DFT results

compound  space group  system  method  result
trirutile Bi2MgO6  -  -  r2SCAN+rVV10  equilibrium morphology flatness 1; dominant facet family's share of the equilibrium crystal shape (ECS) area 55 %; weighted surface energy of the Wulff shape 1.24 J/m2; formation energy of a 5-nanometer particle -1.331 eV atom⁻¹; sphericity Ψ of the equilibrium particle shape 0.95
SmRh2Zn3  P6/mmm, no. 191  -  r2SCAN+rVV10  formation energy from the elements -0.6 eV atom⁻¹
Li2Mn2O3  R-3m  neutral O vacancy, O-rich  r2SCAN+U  energy of formation 5.3 eV
Y3Ge2  P4/mbm, no. 127  (221) surface  DFT (r2SCAN)  E_surf 1.1 J/m2